Zr4NiSi4 (C2/m) by r²SCAN -> abs. cross section per particle volume (small sphere in water, 400–700 nm) 14 μm²/μm³, abs. cross section per particle volume (small sphere in water, 700–1350 nm) 5.1 μm²/μm³